Ba8C7N8Nb8 (P-4m2); r2SCAN; E_f: -0.85 eV atom⁻¹
Mo2Nb18O51 (C2/m); PBEsol; E_f: -2.58 eV atom⁻¹
H2KS3 (P-1); r2SCAN; E_f: -0.48 eV atom⁻¹
Sc2Te3 (Fddd); r2SCAN+rVV10; E_f: -1.44 eV atom⁻¹
W8Fe2Al (I4/mmm); r2SCAN; E_f: 0.01 eV atom⁻¹
CsO7Ta2Y (Pmc21); HSE06; E_f: -3.05 eV atom⁻¹
HfSe (P-6m2); r2SCAN; E_f: -1.33 eV atom⁻¹
Ga4IrRa (Pmma); PBEsol; E_f: -0.42 eV atom⁻¹
NiSiV (P-62m); r2SCAN; E_f: -0.62 eV atom⁻¹
AlCd11PTe15Zn4 (Cm); HSE06; E_f: -0.56 eV atom⁻¹
AsC2ScTh2 (P63/mmc); r2SCAN; E_f: -0.72 eV atom⁻¹
AgMg3Te4 (P-43m); r2SCAN; E_f: -0.71 eV atom⁻¹
Au2Si6W3 (Immm); r2SCAN; E_f: -0.10 eV atom⁻¹
N40PdTi39 (I4/m); r2SCAN; E_f: -1.86 eV atom⁻¹
K2Ba4C12H7 (P-3m1); r2SCAN+rVV10; E_f: -0.32 eV atom⁻¹
LaGaN2 (P4/nmm); r2SCAN; E_f: -0.96 eV atom⁻¹